DD-PBE0 on HSE06 geometries run on HfZrO4 in Pc, Al on Hf's site next to interstitial H, polar orthorhombic phase, Hf and Zr in alternate (001) planes, charge +1, spin 1/2, about C1 symmetry, nucleus: Zr with 7 O at 2.04 to 2.29 Å, 2.28 Å from the atom with the most spin (remark: a lower, rearranged state exists; the isotropic part is numerically unsure by about 3 MHz; the isotropic part lacks core polarization) finished: a_iso(⁹¹Zr) = 8.43 MHz
r2SCAN on HSE06 geometries run on m-ZrO2, F–N defect pair (F_{O}–N_{O}), charge +1, spin 1/2, on the O site with 3 Zr at a mean 2.09 Å and the O site with 3 Zr at a mean 2.09 Å, about C1 symmetry, nucleus: Zr with 6 O at 2.06 to 2.30 Å and 1 N at 2.15 Å, 2.15 Å from the atom with the most spin (remark: this charge is never the stable one; the isotropic part is numerically unsure by about 3 MHz; the isotropic part lacks core polarization; in a test radical the isotropic part was over 25% off the all-electron value) finished: a_iso(⁹¹Zr) = 14.2 MHz